DFT results

Na2Li2IrO4 [C2/m], (001) surface, 6.0 Å film by DFT (PBEsol) => net magnetic moment μ 0.11 μB/atom
EuAg<sub>4</sub>In<sub>8</sub> [C2/m], neutral indium-site vacancy (V<sub>In</sub>) (site 2 of 4), 26-atom cell by DFT (PBEsol) => density of states N(E) averaged over approximately E<sub>F</sub> ± 0.4 eV 0.679 states/eV per atom, electron spin polarization in an energy window around E<sub>F</sub> 48.83 %, total magnetic moment per cell 14.01 μ_B, largest atomic spin magnetic moment 6.878 μ_B
Hg<sub>2</sub>SeTe [R3m] by r2SCAN meta-GGA => formation enthalpy -0.21 eV atom⁻¹
Au2Ag7Ga2 [C2/m], (110) surface, 4.6 Å film by DFT (PBEsol) => average nearest-neighbor distance 2.659 angstrom, vertical distance between the film's topmost and bottommost nuclei 3.357 angstrom, min. internuclear distance 2.596 angstrom